Relaxed structures from a DFT study of these cases:
- a Si dangling bond (backed by two Si and one O) with Sb in place of the Si near the interface of SiO2 on Si0.75Ge0.25(001) strained to Si
- a Si dangling bond (backed by two Si and one O) near the interface of SiO2 on Si0.75Ge0.25(001) strained to Si

They can include metastable forms and reference structures, such as a clean host or a free molecule. Learned potentials proposed many of the starting structures, and made any amorphous part.

A periodic cell (Ge20H5O69SbSi112, charge -2), relaxed in r2SCAN:
207
Lattice="10.8886 0 0 0 10.8886 0 0.5327 0.1803 30.2467" pbc="T T T"
O 2.85 8.223 0.134
O 8.366 2.734 0.244
Sb 1.547 1.521 0.381
Si 1.688 7.142 0.61
Si 4.427 4.165 0.659
Si 9.134 9.095 0.732
Si 3.968 9.326 0.676
Si 7.294 1.591 0.779
Si 7.465 7.382 0.801
Si 9.457 3.809 0.879
Si 2.841 5.457 1.864
Si 2.864 0.013 2.03
Si 5.701 2.785 2.049
Si 8.333 5.533 2.002
Si 0.092 8.223 1.957
Si 5.603 8.219 1.973
Si 8.325 10.851 2.085
Si 0.089 2.658 2.191
Si 4.244 1.422 3.333
Si 1.541 4.105 3.331
Si 4.222 6.809 3.285
Si 7.018 4.154 3.413
Si 9.72 6.828 3.386
Si 1.47 9.549 3.358
Si 6.888 9.57 3.419
Si 9.652 1.286 3.501
Si 2.902 2.777 4.7
Si 2.879 8.186 4.659
Si 8.321 8.203 4.702
Ge 5.53 0.028 4.796
Si 8.343 2.76 4.761
Ge 0.15 5.423 4.769
Ge 5.544 5.452 4.754
Ge 0.135 10.829 4.85
Ge 1.553 6.846 6.147
Si 4.163 9.508 6.145
Ge 1.545 1.414 6.152
Ge 6.96 1.424 6.18
Si 4.201 4.083 6.166
Si 9.672 4.06 6.183
Ge 6.969 6.859 6.151
Si 9.617 9.483 6.196
Si 5.551 2.761 7.546
Si 2.877 5.436 7.546
Si 8.312 5.423 7.517
Si 5.542 8.198 7.525
Si 11.001 8.158 7.53
Si 2.854 10.87 7.529
Si 8.301 10.879 7.545
Si 11.016 2.727 7.553
Si 4.189 1.384 8.866
Si 9.639 1.375 8.906
Si 1.519 4.062 8.892
Si 6.959 4.081 8.891
Si 4.204 6.835 8.903
Si 9.648 6.796 8.877
Si 1.486 9.512 8.878
Si 6.923 9.531 8.891
Si 8.29 8.155 10.211
Si 2.877 2.729 10.262
Si 8.3 2.741 10.274
Ge 5.561 5.424 10.277
Ge 10.995 5.394 10.26
Si 2.847 8.197 10.258
Ge 10.983 10.845 10.282
Ge 5.518 10.9 10.262
Si 9.585 9.459 11.643
Ge 1.523 1.362 11.673
Ge 6.893 1.414 11.699
Si 4.208 4.053 11.689
Si 9.646 4.054 11.696
Ge 1.514 6.787 11.667
Ge 6.967 6.825 11.691
Si 4.151 9.561 11.675
Si 11.017 2.708 13.034
Si 10.919 8.092 12.993
Si 5.532 8.225 12.984
Si 8.216 10.802 12.975
Si 2.901 5.407 13.058
Si 8.322 5.412 13.082
Si 2.845 10.885 13.123
Si 5.513 2.769 13.151
Si 9.591 1.274 14.24
Si 1.404 9.415 14.303
Si 1.54 4.039 14.393
Si 4.247 6.874 14.36
Si 6.861 9.513 14.414
Si 4.162 1.41 14.545
Si 6.961 4.117 14.487
Si 9.629 6.79 14.48
Si 10.872 10.729 15.568
Si 8.353 2.631 15.687
Si 2.784 8.142 15.693
Ge 11.07 5.395 15.798
Ge 5.747 5.72 15.827
Si 8.252 8.204 15.785
Si 3.004 2.959 15.927
Ge 5.555 10.903 15.891
O 1.049 0.851 16.311
Si 10.054 3.603 16.963
Si 7.276 1.145 17.139
Si 4.185 4.588 17.067
Si 1.791 6.555 17.109
Si 3.937 9.595 17.088
Si 9.392 9.741 17.076
Si 0.788 1.996 17.423
O 2.297 2.608 17.439
Ge 6.918 7.164 17.485
O 3.006 5.589 17.652
O 8.346 10.889 17.652
H 3.015 10.509 17.82
O 4.992 3.965 18.347
H 9.634 3.961 18.332
O 1.083 7.196 18.438
O 9.969 8.958 18.411
O 6.786 1.996 18.455
Si 5.33 8.551 18.596
O 11.185 1.222 18.766
Si 6.3 3.399 19.095
O 7.528 4.466 19.156
O 9.568 6.41 19.203
Si 10.609 7.664 19.155
Si 7.981 6.025 19.371
O 5.931 9.843 19.455
O 4.755 7.53 19.767
Si 10.9 1.247 20.344
O 5.827 3.118 20.606
O 9.311 1.191 20.719
O 11.019 8.139 20.653
O 0.648 2.609 20.909
Si 5.626 10.413 20.94
O 4.631 0.794 20.998
O 7.724 6.32 20.972
O 0.678 10.785 20.966
O 3.239 2.969 21.247
Si 4.555 7.681 21.367
Si 4.701 2.346 21.456
O 1.583 4.979 21.61
Si 10.911 9.443 21.599
O 7.018 10.909 21.576
O 3.026 7.287 21.72
Si 8.575 0.267 21.84
Si 1.764 3.36 21.791
O 4.917 9.213 21.779
O 9.331 9.723 21.862
O 5.509 6.694 22.215
Si 7.003 6.118 22.412
Si 2.312 6.088 22.535
O 6.959 4.56 22.881
O 5.197 2.518 22.992
O 0.769 9.174 22.998
O 8.724 0.981 23.274
O 1.5 2.861 23.303
O 3.456 5.271 23.337
O 1.298 6.694 23.63
O 7.706 6.966 23.604
Si 6.177 3.499 23.836
H 1.927 3.298 24.048
Si 0.652 8.072 24.171
O 10.005 7.784 24.494
Si 8.092 1.224 24.735
O 7.187 2.567 24.683
O 5.292 4.346 24.894
Si 3.893 5.144 24.879
Si 8.577 7.228 24.946
O 7.203 10.809 25.157
O 2.685 4.275 25.532
O 4.06 6.599 25.545
O 1.391 8.605 25.482
O 9.332 1.475 25.736
O 8.746 5.82 25.743
O 7.937 8.367 25.914
O 5.429 8.861 25.955
H 2.807 10.602 26.106
Si 6.88 9.575 26.173
O 0.771 2.697 26.423
Si 4.545 7.681 26.657
Si 2.124 9.432 26.669
Si 10.162 2.24 26.895
Si 2.043 3.595 26.858
O 9.368 3.624 27.226
Si 9.007 5.212 27.23
O 3.239 8.403 27.286
O 3.192 2.665 27.495
O 5.365 4.183 27.649
O 5.421 6.857 27.748
O 1.029 9.928 27.742
O 6.922 10.211 27.661
O 1.66 4.783 27.866
O 10.241 6.052 27.886
O 5.396 1.484 28.008
O 10.331 1.165 28.094
O 7.647 5.42 28.064
Si 4.606 2.872 28.248
Si 6.064 5.486 28.345
Si 6.18 0.266 28.76
Si 0.608 5.572 28.812
Si 10.96 10.711 28.807
O 9.825 9.682 29.353
O 1.423 6.779 29.501
H 7.689 7.321 29.618
O 5.133 10.237 29.58
O 7.272 0.978 29.697
O 4.389 3.222 29.816
O 10.899 4.532 29.873
O 5.798 5.406 29.941
O 0.84 0.196 30.16

A periodic cell (Ge20H5O69SbSi112, charge -1, net moment 1 μB), relaxed in r2SCAN:
207
Lattice="10.8886 0 0 0 10.8886 0 0.5327 0.1803 30.2467" pbc="T T T"
O 2.843 8.213 0.149
O 8.361 2.724 0.254
Sb 1.528 1.495 0.358
Si 4.416 4.159 0.649
Si 1.678 7.129 0.603
Si 9.124 9.088 0.722
Si 3.965 9.319 0.668
Si 7.283 1.58 0.769
Si 7.454 7.369 0.786
Si 9.457 3.803 0.868
Si 2.833 5.45 1.864
Si 0.086 8.214 1.949
Si 5.692 2.777 2.041
Si 8.326 5.527 1.993
Si 5.6 8.207 1.969
Si 2.857 10.899 2.024
Si 8.315 10.845 2.08
Si 0.091 2.649 2.185
Si 4.239 1.413 3.332
Si 1.534 4.099 3.334
Si 4.219 6.796 3.283
Si 7.009 4.146 3.404
Si 9.715 6.818 3.38
Si 1.461 9.544 3.351
Si 6.88 9.563 3.415
Si 9.653 1.274 3.492
Si 2.898 2.769 4.706
Si 2.876 8.181 4.658
Si 8.316 8.195 4.706
Si 8.341 2.752 4.756
Ge 0.15 5.422 4.768
Ge 5.544 5.446 4.752
Ge 0.133 10.823 4.847
Ge 5.529 10.914 4.795
Ge 1.538 1.404 6.149
Ge 1.55 6.842 6.143
Ge 6.963 6.849 6.147
Si 4.162 9.506 6.141
Ge 6.959 1.417 6.174
Si 4.202 4.079 6.165
Si 9.671 4.057 6.176
Si 9.617 9.479 6.195
Si 5.559 2.758 7.545
Si 2.877 5.439 7.545
Si 8.313 5.424 7.516
Si 5.545 8.195 7.523
Si 11.007 8.157 7.532
Si 2.854 10.872 7.529
Si 8.302 10.881 7.546
Si 11.019 2.725 7.551
Si 4.193 1.382 8.866
Si 9.643 1.372 8.911
Si 1.519 4.063 8.892
Si 6.959 4.082 8.895
Si 4.208 6.832 8.906
Si 9.653 6.792 8.877
Si 1.486 9.514 8.883
Si 6.921 9.531 8.891
Si 8.295 8.156 10.213
Si 2.884 2.733 10.265
Si 8.303 2.743 10.283
Ge 5.571 5.431 10.283
Ge 11.002 5.396 10.264
Si 2.852 8.198 10.267
Ge 5.523 10.903 10.265
Ge 10.992 10.852 10.289
Si 9.592 9.464 11.642
Ge 1.532 1.366 11.676
Ge 6.894 1.413 11.699
Si 4.216 4.06 11.69
Si 9.653 4.058 11.701
Ge 1.516 6.788 11.669
Ge 6.974 6.827 11.694
Si 4.16 9.563 11.68
Si 11.031 2.712 13.041
Si 10.93 8.096 12.999
Si 5.546 8.229 12.991
Si 8.221 10.812 12.98
Si 2.908 5.42 13.063
Si 8.33 5.421 13.09
Si 2.853 10.894 13.13
Si 5.527 2.774 13.155
Si 9.6 1.281 14.245
Si 1.412 9.421 14.309
Si 1.549 4.049 14.402
Si 4.259 6.88 14.367
Si 6.871 9.52 14.422
Si 6.968 4.126 14.495
Si 9.639 6.794 14.49
Si 4.174 1.414 14.554
Si 10.886 10.741 15.577
Si 8.363 2.64 15.694
Si 2.794 8.15 15.699
Ge 11.082 5.404 15.809
Ge 5.759 5.73 15.838
Si 8.263 8.211 15.796
Si 3.015 2.966 15.939
Ge 5.568 10.91 15.9
O 1.064 0.871 16.302
Si 10.065 3.61 16.971
Si 7.288 1.154 17.147
Si 4.197 4.595 17.078
Si 1.803 6.565 17.119
Si 3.948 9.603 17.093
Si 9.406 9.749 17.086
Si 0.797 2 17.432
O 2.306 2.616 17.444
Ge 6.93 7.173 17.495
O 3.017 5.598 17.654
O 8.358 10.897 17.652
H 3.022 10.524 17.811
H 9.641 3.973 18.337
O 5.005 3.972 18.352
O 1.094 7.206 18.443
O 9.982 8.963 18.415
O 6.796 2.005 18.456
Si 5.337 8.56 18.605
O 11.185 1.211 18.758
Si 6.311 3.405 19.105
O 7.539 4.473 19.154
O 9.579 6.416 19.203
Si 10.62 7.671 19.166
Si 7.995 6.029 19.381
O 5.936 9.853 19.455
O 4.76 7.534 19.766
Si 10.906 1.249 20.342
O 5.839 3.119 20.611
O 9.318 1.197 20.718
O 11.027 8.146 20.661
O 0.658 2.619 20.881
Si 5.631 10.421 20.944
O 4.634 0.8 20.999
O 7.73 6.325 20.975
O 0.686 10.791 20.967
O 3.246 2.98 21.231
Si 4.558 7.685 21.369
Si 4.703 2.352 21.457
O 1.587 4.986 21.595
Si 10.918 9.452 21.606
O 7.024 10.915 21.575
O 3.028 7.293 21.717
Si 8.58 0.274 21.841
Si 1.769 3.367 21.773
O 4.924 9.215 21.777
O 9.338 9.731 21.863
O 5.511 6.693 22.211
Si 7.004 6.119 22.415
Si 2.31 6.093 22.528
O 6.962 4.561 22.88
O 5.19 2.528 22.994
O 0.772 9.182 23.006
O 8.725 0.989 23.276
O 1.499 2.86 23.281
O 3.452 5.274 23.333
O 1.29 6.694 23.62
O 7.704 6.968 23.606
Si 6.176 3.504 23.837
H 1.93 3.288 24.028
Si 0.651 8.071 24.171
O 10.003 7.787 24.499
Si 8.081 1.222 24.733
O 7.179 2.568 24.687
O 5.294 4.358 24.894
Si 3.888 5.143 24.874
Si 8.575 7.23 24.947
O 7.19 10.805 25.146
O 2.687 4.258 25.522
O 1.394 8.592 25.486
O 4.037 6.595 25.552
O 9.312 1.463 25.749
O 8.742 5.821 25.746
O 7.931 8.366 25.916
O 5.42 8.853 25.949
H 2.791 10.606 26.111
Si 6.87 9.571 26.161
O 0.757 2.69 26.412
Si 4.533 7.679 26.655
Si 2.117 9.428 26.668
Si 2.029 3.588 26.842
Si 10.15 2.235 26.892
O 9.363 3.621 27.232
Si 8.993 5.207 27.229
O 3.236 8.409 27.296
O 3.165 2.658 27.504
O 5.34 4.177 27.652
O 5.408 6.855 27.75
O 1.016 9.917 27.743
O 6.909 10.21 27.652
O 1.641 4.785 27.842
O 10.216 6.05 27.905
O 5.375 1.481 28.015
O 10.328 1.166 28.1
O 7.629 5.406 28.062
Si 4.582 2.866 28.247
Si 6.047 5.481 28.337
Si 6.168 0.261 28.748
Si 0.597 5.563 28.8
Si 10.945 10.702 28.797
O 9.805 9.675 29.349
O 1.415 6.766 29.5
H 7.683 7.31 29.603
O 5.128 10.23 29.579
O 7.263 0.968 29.691
O 4.364 3.215 29.821
O 10.91 4.514 29.87
O 5.785 5.401 29.938
O 0.817 11.064 30.163

A periodic cell (Ge20H5O69SbSi112, charge +2), relaxed in r2SCAN:
207
Lattice="10.8886 0 0 0 10.8886 0 0.5327 0.1803 30.2467" pbc="T T T"
O 2.838 8.204 0.165
Sb 1.503 1.461 0.288
O 8.366 2.708 0.268
Si 4.408 4.145 0.602
Si 1.669 7.113 0.562
Si 3.968 9.314 0.631
Si 7.28 1.561 0.73
Si 7.441 7.346 0.742
Si 9.116 9.074 0.678
Si 9.47 3.797 0.833
Si 2.833 5.438 1.851
Si 0.08 8.207 1.93
Si 2.85 0.014 1.995
Si 5.683 2.763 2.017
Si 8.319 5.519 1.974
Si 5.603 8.191 1.95
Si 8.32 10.83 2.066
Si 0.116 2.638 2.157
Si 4.237 1.399 3.307
Si 1.53 4.096 3.316
Si 4.217 6.784 3.254
Si 1.459 9.542 3.312
Si 9.663 1.272 3.449
Si 6.998 4.135 3.369
Si 9.711 6.808 3.355
Si 6.879 9.553 3.39
Si 8.34 2.744 4.749
Si 2.897 2.759 4.71
Ge 5.551 5.447 4.743
Si 2.873 8.176 4.658
Si 8.315 8.186 4.714
Ge 0.156 5.425 4.76
Ge 0.14 10.82 4.834
Ge 5.534 10.914 4.784
Ge 1.534 1.392 6.133
Si 4.211 4.079 6.144
Ge 1.548 6.835 6.129
Ge 6.959 6.836 6.135
Si 4.171 9.507 6.121
Ge 6.961 1.406 6.156
Si 9.679 4.058 6.151
Si 9.628 9.482 6.179
Si 8.322 5.424 7.524
Si 0.134 8.158 7.544
Si 5.553 8.194 7.531
Si 2.863 10.873 7.538
Si 0.138 2.725 7.558
Si 5.574 2.757 7.551
Si 2.886 5.443 7.55
Si 8.31 10.886 7.556
Si 4.203 1.385 8.862
Si 9.654 1.371 8.914
Si 1.528 4.065 8.888
Si 6.967 4.084 8.896
Si 4.218 6.83 8.906
Si 9.665 6.791 8.876
Si 1.496 9.517 8.889
Si 6.928 9.532 8.889
Si 8.305 8.158 10.235
Si 2.897 2.736 10.287
Si 8.312 2.744 10.312
Ge 5.59 5.441 10.306
Ge 11.02 5.404 10.285
Si 2.863 8.196 10.296
Ge 5.538 10.91 10.283
Ge 11.012 10.863 10.313
Si 9.608 9.473 11.649
Ge 1.547 1.37 11.689
Ge 6.898 1.418 11.71
Si 4.234 4.069 11.698
Si 9.67 4.065 11.71
Ge 1.526 6.788 11.684
Ge 6.989 6.83 11.709
Si 4.178 9.568 11.689
Si 10.946 8.102 13.029
Si 5.567 8.235 13.025
Si 8.232 10.82 13.003
Si 11.051 2.717 13.075
Si 2.924 5.427 13.094
Si 8.348 5.429 13.122
Si 5.548 2.784 13.187
Si 2.871 10.903 13.158
Si 9.609 1.29 14.261
Si 1.432 9.429 14.328
Si 1.567 4.054 14.428
Si 4.276 6.883 14.392
Si 6.893 9.528 14.448
Si 6.987 4.136 14.525
Si 9.659 6.799 14.518
Si 4.193 1.42 14.575
Si 10.905 10.752 15.604
Si 8.388 2.65 15.73
Si 2.813 8.158 15.725
Ge 11.103 5.409 15.846
Si 8.284 8.219 15.832
Ge 5.782 5.746 15.871
Ge 5.59 10.919 15.927
Si 3.037 2.972 15.978
O 1.076 0.918 16.273
Si 10.087 3.619 17.011
Si 4.221 4.604 17.114
Si 3.965 9.616 17.108
Si 9.434 9.758 17.127
Si 7.308 1.163 17.181
Si 1.823 6.579 17.157
Si 0.817 1.997 17.462
O 2.326 2.615 17.465
Ge 6.954 7.179 17.525
O 3.038 5.608 17.667
O 8.377 10.903 17.662
H 3.028 10.546 17.797
O 5.034 3.979 18.369
H 9.656 3.991 18.369
O 10.007 8.967 18.436
O 6.81 2.013 18.472
O 1.112 7.221 18.463
Si 5.35 8.574 18.631
O 11.193 1.165 18.746
Si 6.334 3.411 19.14
O 7.564 4.477 19.15
O 9.6 6.423 19.205
Si 10.641 7.678 19.206
Si 8.025 6.023 19.412
O 5.942 9.874 19.451
O 4.764 7.539 19.761
Si 10.925 1.24 20.346
O 5.86 3.127 20.636
O 9.337 1.196 20.711
O 11.044 8.151 20.692
O 0.686 2.628 20.818
O 4.647 0.81 21
O 7.745 6.326 20.987
Si 5.642 10.432 20.956
O 0.71 10.793 20.981
O 3.262 2.997 21.219
Si 4.56 7.687 21.374
Si 4.709 2.359 21.473
O 1.591 4.994 21.575
Si 10.938 9.463 21.638
O 7.042 10.918 21.565
Si 1.776 3.375 21.745
O 3.03 7.299 21.708
Si 8.596 0.282 21.843
O 4.937 9.217 21.771
O 9.357 9.742 21.88
O 5.514 6.686 22.197
Si 7.003 6.116 22.425
Si 2.315 6.093 22.517
O 6.968 4.56 22.887
O 5.189 2.53 23.01
O 0.787 9.188 23.037
O 1.479 2.851 23.241
O 8.726 1.013 23.27
O 3.46 5.271 23.316
O 1.309 6.691 23.623
O 7.693 6.977 23.609
Si 6.179 3.507 23.847
H 1.922 3.258 23.993
Si 0.657 8.057 24.18
O 10.009 7.76 24.495
Si 8.073 1.222 24.723
O 7.178 2.571 24.706
O 5.3 4.369 24.902
Si 3.887 5.139 24.857
Si 8.576 7.223 24.939
O 7.184 10.799 25.125
O 2.692 4.239 25.502
O 1.374 8.564 25.519
O 4.016 6.584 25.558
O 8.723 5.809 25.741
O 9.297 1.439 25.759
O 7.944 8.36 25.917
O 5.424 8.839 25.927
Si 6.872 9.558 26.126
H 2.777 10.603 26.089
O 0.747 2.675 26.396
Si 4.532 7.676 26.636
Si 2.124 9.421 26.659
Si 2.022 3.573 26.806
Si 10.142 2.226 26.874
O 9.364 3.611 27.242
Si 8.979 5.192 27.212
O 3.253 8.421 27.304
O 3.143 2.639 27.502
O 6.906 10.196 27.63
O 5.322 4.171 27.652
O 5.407 6.856 27.747
O 1.64 4.767 27.822
O 1.049 9.916 27.773
O 10.196 6.043 27.906
O 5.371 1.479 28.015
O 10.331 1.168 28.106
O 7.625 5.386 28.073
Si 4.563 2.858 28.22
Si 6.04 5.478 28.309
Si 6.169 0.249 28.706
Si 0.594 5.552 28.756
Si 10.936 10.695 28.772
O 9.793 9.658 29.325
O 1.41 6.755 29.478
H 7.671 7.293 29.562
O 5.133 10.225 29.565
O 7.265 0.941 29.676
O 4.332 3.196 29.811
O 10.93 4.514 29.865
O 5.775 5.395 29.926
O 0.76 11.05 30.185

A periodic cell (Ge20H5O69SbSi112), relaxed in r2SCAN:
207
Lattice="10.8886 0 0 0 10.8886 0 0.5327 0.1803 30.2467" pbc="T T T"
O 2.836 8.204 0.162
Sb 1.508 1.478 0.334
O 8.357 2.714 0.265
Si 4.408 4.15 0.639
Si 1.669 7.116 0.594
Si 9.118 9.08 0.714
Si 3.961 9.314 0.659
Si 7.275 1.568 0.76
Si 7.443 7.359 0.772
Si 9.456 3.799 0.857
Si 2.827 5.442 1.861
Si 0.083 8.207 1.942
Si 2.85 0.011 2.014
Si 5.686 2.768 2.033
Si 8.319 5.524 1.985
Si 5.597 8.198 1.964
Si 8.311 10.839 2.076
Si 0.093 2.646 2.178
Si 4.235 1.404 3.33
Si 1.526 4.097 3.337
Si 4.217 6.784 3.279
Si 1.455 9.543 3.342
Si 7 4.141 3.396
Si 9.711 6.81 3.375
Si 6.874 9.559 3.411
Si 9.656 1.267 3.482
Si 2.895 2.764 4.713
Si 2.873 8.178 4.657
Si 8.312 8.191 4.712
Si 8.341 2.747 4.752
Ge 0.151 5.426 4.769
Ge 5.546 5.443 4.751
Ge 0.135 10.821 4.844
Ge 5.531 10.915 4.794
Ge 1.534 1.398 6.148
Ge 1.549 6.841 6.141
Ge 6.958 6.841 6.145
Si 4.165 9.506 6.138
Ge 6.96 1.414 6.17
Si 4.205 4.079 6.164
Si 9.673 4.058 6.17
Si 9.62 9.48 6.195
Si 5.57 2.758 7.548
Si 2.88 5.447 7.546
Si 8.316 5.428 7.518
Si 5.553 8.195 7.525
Si 11.015 8.159 7.538
Si 2.857 10.877 7.532
Si 0.137 2.727 7.553
Si 8.306 10.887 7.551
Si 4.201 1.383 8.87
Si 9.651 1.372 8.919
Si 1.522 4.069 8.895
Si 6.962 4.086 8.902
Si 4.216 6.833 8.912
Si 9.662 6.79 8.881
Si 1.49 9.52 8.892
Si 6.924 9.536 8.894
Si 8.303 8.162 10.219
Si 2.893 2.739 10.27
Si 8.31 2.747 10.295
Ge 5.583 5.44 10.293
Ge 11.012 5.403 10.273
Si 2.86 8.202 10.277
Ge 5.533 10.91 10.272
Ge 11.006 10.863 10.3
Si 9.603 9.473 11.645
Ge 1.544 1.374 11.684
Ge 6.899 1.417 11.704
Si 4.227 4.07 11.695
Si 9.665 4.065 11.708
Ge 1.522 6.793 11.675
Ge 6.985 6.833 11.7
Si 4.173 9.568 11.686
Si 10.943 8.104 13.008
Si 5.563 8.236 13.001
Si 8.23 10.823 12.988
Si 11.047 2.72 13.053
Si 2.919 5.432 13.071
Si 8.342 5.432 13.1
Si 2.866 10.905 13.139
Si 5.543 2.783 13.164
Si 9.611 1.289 14.252
Si 1.424 9.431 14.317
Si 1.562 4.059 14.413
Si 4.273 6.887 14.376
Si 6.885 9.528 14.432
Si 6.982 4.136 14.507
Si 9.653 6.802 14.502
Si 4.19 1.421 14.565
Si 10.901 10.752 15.588
Si 8.379 2.652 15.704
Si 2.808 8.159 15.705
Ge 11.096 5.414 15.821
Ge 5.774 5.74 15.847
Si 8.277 8.219 15.808
Ge 5.584 10.918 15.908
Si 3.029 2.974 15.952
O 1.077 0.892 16.295
Si 10.08 3.62 16.984
Si 4.211 4.604 17.088
Si 1.817 6.577 17.129
Si 3.96 9.614 17.097
Si 9.423 9.758 17.099
Si 7.303 1.163 17.156
Si 0.811 2.006 17.443
O 2.319 2.623 17.452
Ge 6.943 7.181 17.505
O 3.032 5.609 17.657
O 8.374 10.907 17.655
H 3.031 10.539 17.803
H 9.652 3.988 18.345
O 5.021 3.981 18.356
O 1.106 7.217 18.447
O 9.997 8.97 18.421
O 6.806 2.012 18.459
Si 5.346 8.569 18.613
O 11.193 1.202 18.756
Si 6.324 3.412 19.114
O 7.553 4.478 19.15
O 9.591 6.424 19.203
Si 10.634 7.679 19.177
Si 8.01 6.032 19.389
O 5.943 9.865 19.452
O 4.767 7.541 19.764
Si 10.915 1.252 20.345
O 5.851 3.127 20.617
O 9.327 1.204 20.718
O 11.04 8.152 20.669
O 0.671 2.627 20.861
Si 5.636 10.431 20.945
O 4.639 0.809 20.992
O 7.739 6.326 20.978
O 0.694 10.797 20.974
O 3.256 2.994 21.224
Si 4.564 7.692 21.37
Si 4.709 2.36 21.458
O 1.591 4.994 21.592
Si 10.923 9.459 21.615
O 7.029 10.927 21.569
O 3.034 7.299 21.715
Si 8.586 0.28 21.839
Si 1.776 3.375 21.764
O 4.93 9.223 21.773
O 9.341 9.736 21.858
O 5.518 6.7 22.208
Si 7.009 6.122 22.417
Si 2.317 6.098 22.527
O 6.963 4.565 22.885
O 5.192 2.531 22.996
O 0.767 9.187 23.019
O 8.728 0.991 23.276
O 1.499 2.86 23.267
O 3.459 5.276 23.331
O 1.304 6.7 23.624
O 7.711 6.972 23.605
Si 6.177 3.506 23.84
H 1.934 3.28 24.017
Si 0.655 8.07 24.178
O 10.012 7.771 24.514
Si 8.076 1.219 24.73
O 7.181 2.568 24.689
O 5.295 4.357 24.9
Si 3.888 5.139 24.872
Si 8.576 7.226 24.949
O 7.183 10.803 25.141
O 2.688 4.247 25.516
O 1.394 8.594 25.495
O 4.029 6.586 25.563
O 8.726 5.815 25.75
O 9.305 1.451 25.754
O 7.933 8.364 25.916
O 5.418 8.844 25.945
Si 6.867 9.565 26.15
H 2.79 10.611 26.125
O 0.749 2.682 26.41
Si 4.531 7.675 26.655
Si 2.12 9.428 26.673
Si 2.023 3.58 26.831
Si 10.143 2.228 26.889
O 9.357 3.613 27.238
Si 8.982 5.197 27.227
O 3.24 8.41 27.305
O 3.152 2.649 27.507
O 6.902 10.203 27.646
O 5.327 4.174 27.658
O 1.639 4.777 27.836
O 5.407 6.855 27.757
O 1.022 9.91 27.761
O 10.204 6.042 27.908
O 5.368 1.478 28.019
O 10.324 1.161 28.104
O 7.623 5.394 28.074
Si 4.57 2.861 28.243
Si 6.04 5.477 28.334
Si 6.163 0.254 28.736
Si 0.592 5.554 28.787
Si 10.934 10.694 28.792
O 9.794 9.664 29.346
O 1.406 6.757 29.498
H 7.678 7.308 29.588
O 5.123 10.224 29.576
O 7.258 0.953 29.689
O 4.346 3.205 29.823
O 10.913 4.505 29.867
O 5.776 5.396 29.94
O 0.787 11.054 30.176
